Simulation summary

Crystal & System & Method & Remark & Segregation energy ΔE$_{seg}$ from a bulk Ir substitutional site (negative if bound) [eV] \\
\hline
zinc at the coincidence-lattice interface of iridium (111) with the titanium-terminated (111) face of TiN & on the highest-compression Ir site, 1 solute per 1.02 nm², 16:13 surface-cell ratio, 13.9° in-plane rotation, TiN under 0.8% and 0.8% strain & DFT-r2SCAN & not checked against measurements; an idealized interface, with no sites tried inside the TiN & -0.11 \\
Si at the Σ5 (001) twist grain boundary in fcc Ir & substituting for Ir 1.2 Å from the boundary plane, one solute atom per 0.74 nm² & DFT-r2SCAN & this method missed its lab check & -0.76 \\
interfacial Sn in the Ir(111)/SiO$_{2}$(0001) coincidence interface (crystalline SiO$_{2}$, α-quartz structure, O-terminated) & solute at an Ir site, 0.7 Å from the interface plane, 0.83 nm² of interface per solute atom, matching 13:4 surface unit cells, rotated 13.9°, SiO$_{2}$ at -0.4% and -0.4% strain & DFT-r2SCAN & not checked against measurements; an idealized interface, with no sites tried inside the SiO2; the partner has distorted & -2.14 \\